r2SCAN run on Be2Ge2PSb3 (space group C2) (remark: doubtful: the gap is so narrow that the bands may be inverted) finished: hole effective mass (harmonic mean over directions) = 0.156 m₀
HSE06 run on (100) Cs2AsF5 surface (space group I4mm), 9.9-Å-thick slab finished: CBM depth below vacuum = 1.22 eV
HISS run on RbHgTlCl6 (space group P312) finished: calculated band-gap energy = 3.81 eV
HSE06 run on RaNaAgSiS4 (space group C2) finished: calculated band-gap energy = 3.09 eV
EV93 run on (010) CsCNSe surface (space group Pnma), 12.7-Å-thick slab finished: IP = 4.76 eV
optB88-vdW run on AgSn2TeSe3 (space group R-3m), neutral Ar interstitial defect, 28-atom cell, chemical potentials of the pure elements (remark: doubtful: it includes the strain energy of another functional's geometry) finished: E_f = 0.50 eV
HSE06 run on (110) ThNiSi surface (space group I41md), 7.1-Å-thick slab (remark: doubtful: it includes the strain energy of another functional's geometry) finished: γ_surf = 1.63 J/m²
LDA run on Ca2AgZn3Sn4 (space group C222), substitutional Bi impurity at the Sn site (site 3 of 3), substituted fraction x = 1/12 finished: DOS within ~0.4 eV of E_F = 0.237 states/eV per atom
r²SCAN+SOC run on Mg3YRhNi7 (space group Cm), substitutional Cd impurity at the Mg site (next to 1 Mg, 9 Ni, 3 Rh and 3 Y), substituted fraction x = 1/9 (remark: doubtful: it includes the strain energy of another functional's geometry) finished: energy of substitution = 0.44 eV
r2SCAN run on Mg2AuGa2 (space group C2/m), substitutional Ag impurity at the Mg site (9-fold site), substituted fraction x = 1/12 finished: energy of substitution = 0.82 eV
PBEsol run on LaIrAs2, (11-20) film, about 10 Å thick (on the ordered crystal's own axes), with Ce for the outermost La finished: DOS within ~0.2 eV of E_F = 1.238 states/eV per atom, spin polarization near the Fermi level = 57.80 %, largest on-site spin moment = 0.813 μ_B
PBEsol run on Pt8Te (space group I4/mmm), (001) surface, 4.0 Å film finished: γ_surf = 1.82 J/m²